Formula; System; Functional; Remark; Binding energy of the O 1s photoemission line (zero at the Fermi level, calibrated using one measured line) [eV]
uncovered (111) face of CoSi2 with a terminal silicon–cobalt–silicon trilayer; O atom (bonded to 2 Si and Co of the surface) of reacted RuO4 (split into O3Ru (on Co and Si) and O (on Co and Si)), adsorbed at a surface density of 0.91 × 10¹⁴ per cm²; RPBE ΔSCF on r2SCAN+rVV10 geometries; "its lab check passed, but had no case like this; other products may be lower"; 530.63